Calculated properties

Q: What does SevenNet-l3i5 (machine-learned potential) give for Ba1 Nb1 O3 (space group #194) (remark: without LO-TO splitting)?
A: The highest optical phonon frequency at Γ is 638 cm-1.

Q: What does PBE+D3(BJ) give for α-lead monoxide (remark: without LO-TO splitting)?
A: The highest optical phonon frequency at Γ is 395 cm-1.